PBEsol ΔSCF on r2SCAN+rVV10 geometries run on SiO2(101) (α-cristobalite, single SiOH: 4.9 nm⁻²), Cl atom (bonded to Sn; 1.4 Å above the adsorbate-free surface's top heavy atom; one of 3 alike) of intact adsorbed SnCl4, coverage 0.61 per nm² (remark: not checked against measurements) finished: Cl 2p3/2 binding energy shift relative to Cl bonded to Sn in gas-phase SnCl4 = -1.09 eV
PBE0-D3(BJ) on r2SCAN+rVV10 geometries run on non-crystalline SiCN hydrogenated to 39 at.% H (cell formula Si36N22C28H54), reaction Si-CH3 + HBr → Si-Br + CH4 of one molecule with one Si-CH3 bond, at one 1.87 Å bond picked as typical, with the attacked Si bonded to 1 H and 3 C, and the leaving C to 3 H and 1 Si at angles of 105°, 113° and 114° to the bond (remark: the same calculation in r2SCAN+rVV10 missed its lab check on reaction energies; the glass is a bond-switching model) finished: reaction energy (relative to the gas-phase molecule and pristine glass, by-product in the gas phase, negative if exothermic) = -1.21 eV
r2SCAN meta-GGA run on AlN (P63mc), ordered alloy with carbon at a site fraction x = 1/8 on the nitrogen sublattice, wurtzite structure, neutral Al8N7C cell of symmetry Cm, in tension along [0001], other stresses relaxed (remark: not checked against measurements; the pure host may fail in another way; the functionals may not fail in the same way; the cell distorts with no load, and only one orientation of that was followed; earlier instabilities weren't tested) finished: change in ideal tensile strength relative to the pure host = -81.4 %
HSE06+rVV10 on r2SCAN+rVV10 geometries run on single Ag atom on freestanding 1T-TiS2 monolayer with two S vacancies at nearest sites on opposite faces (remark: not checked against measurements; the empty opening is metastable) finished: energy barrier for passing through the monolayer from the landing site = 1.21 eV
r2SCAN ΔSCF on r2SCAN+rVV10 geometries run on Si-terminated bare CoSi2(111) surface (outermost trilayer Si-Co-Si), surface Co atom (bonded to 6 Si, and to N of the adsorbate; 0.5 Å below the adsorbate-free surface's top heavy atom; one of 2 alike) beside reacted NF3 (split into N (on Co and Si) and 3 × F (on Si)), coverage 0.91 per nm² (remark: its lab check passed, but had no case like this; other products may be lower) finished: Co 2p3/2 CLS relative to the substrate component = -0.37 eV, initial-state Co 2p3/2 chemical shift referenced to the substrate signal = -0.16 eV, final-state (screening) contribution to the Co 2p3/2 binding energy shift from the substrate line = -0.21 eV
r2SCAN+rVV10 run on SrTiO3 (perovskite, 4 f.u. cell, 1 Zr in place of Ti), (001) film at +3% biaxial strain, space group P1 (remark: not checked against measurements; for one orientation of the dopants; its symmetry isn't settled) finished: Δr_max(O) from the ideal site = 0.32 Å
RPBE//rev-vdW-DF2 run on cyclo-C(CH2CH3)CH2CH2CHCH adsorbed on Co(0001) (remark: the same calculation in rev-vdW-DF2 missed its lab check) finished: formation energy relative to CH4(g) and H2(g) = 7.88 eV
HSE06 on r2SCAN+rVV10 geometries run on neodymium-doped tetragonal HfO2 (space group P42/nmc) with Nd on 12.5% of its cation sites and compensating vacancies on 3.12% of its O sites, stress-free, one quasi-random Hf28Nd4O62 cell (remark: not checked against measurements; the tetragonal cell is distorted, and is tetragonal only on average; 4f levels left out) finished: theoretical band gap (counting any defect levels) = 5.80 eV
DLPNO-CCSD(T)/CBS//B3LYP-D4 plus ωB97M-V/SMD solvation run on Ga–As bond cleavage in Ga(OH)2(H2O)-AsH2 (a cluster model of GaAs) by OH⁻ in aqueous solution, no further explicit waters, etchant at 1 mol/L, hydrolysis (remark: this method missed its lab check; in ωB97M-V/SMD it lies below a neighboring minimum, so is no barrier from that side; includes the metal's uptake of water; the metal may hold too few waters; with so few waters the separated reactants lie too high, so the etchant seems too reactive) finished: G(TS2) − G(separated reactants) for H transfer at 25 °C = -18.5 kJ mol⁻¹
r2SCAN meta-GGA run on amorphous InGaZnO_x (In/Ga/Zn molar ratio 4/2/3), H atom (neighbours In at 1.92 Å (which has 5 O), In at 2.28 Å (5 O), In at 2.34 Å (5 O); nearest O at 2.63 and 2.74 Å) at an O vacancy holding one H (charge +1; as H on metal; the missing O was bonded to 3 In and 1 Zn; nearest metals In at 2.1 Å, In at 2.3 Å, Zn at 2.3 Å, In at 2.4 Å and Zn at 3.2 Å) (remark: such values missed their lab check, which had only other elements; a learned potential made the glass) finished: ²H C_Q = 0.025 MHz, asymmetry parameter of the nuclear quadrupole interaction = 0.19
transition-state theory on HSE06-D3(BJ)//r2SCAN+rVV10 run on amorphous Al2O3 with 7.2 OH per nm², reaction [C6H6N]* + MoOCl4 → Cl* + [C6H6N]MoOCl3 at a full inhibitor layer of aniline (bound by aniline + OH* → C6H6N* + H2O; 4.5 per nm²), 1.11 nm² cell, gas at 10 Pa (remark: not checked against measurements; a higher saddle may lie on the way; from a constrained structure, not a true saddle; in the adsorbed product the ligand only bridges to the surface; its electronic state is in doubt; one patch of a glass that a learned potential made; the adsorbed precursor is ionized, so this holds only at about one per cell; the constraint may raise the top; the slab has a lower form; with estimated vibrations) finished: log10 of the net rate per site in s⁻¹ at 250 °C, for this reaction in the absence of competing ones = -25.3, log10 of the net rate per site in s⁻¹ at 400 °C, for this reaction in the absence of competing ones = -19.8, log10 of the net rate per site in s⁻¹ at 550 °C, for this reaction in the absence of competing ones = -16.2
ωB97X-D3(BJ) run on gaseous AlEtCl2, name: dichloro(ethyl)aluminium finished: aluminum–carbon distance (centre to ligand) = 1.935 Å, aluminum–chlorine distance (centre to ligand) = 2.088 Å, minimum C-Al-Cl angle = 121 degrees, largest C–Al–Cl bond angle = 122 degrees, θ_Cl-Al-Cl = 117 degrees